GGA-PBE run on Cs3RbPd2Bi2As2 in Amm2, no. 38 finished: formation energy = -0.45 eV per atom